DFT results

Calculations on Pb₂CoTeO₆ [P2₁/c, #14] with r2SCAN+U yield a shear modulus of 41 GPa and a Young's modulus of 112 GPa.

Calculations on AgBe₃AlTe₅ [P1, #1] with r2SCAN+rVV10 yield a shear modulus of 30 GPa and a Young's modulus of 76 GPa.

With r2SCAN, we obtain for HfIr₃B₄ [P6₃/m, #176] a shear modulus of 112 GPa and a Young's modulus of 295 GPa.

Calculations on Hf2AlN MAX phase [P63/mmc] with r2SCAN yield a shear modulus of 121 GPa and a Young's modulus of 291 GPa.